Simulation summary

We ran vdW-DF on tetragonal Sc6IrRu3Tl2 [I4mm] (remark: doubtful: it includes the strain energy of another functional's geometry) and found that its alloy formation enthalpy from the P4/mmm parent compounds Sc3Ru2Tl and Sc3Ir2Tl is -13.09 meV atom⁻¹.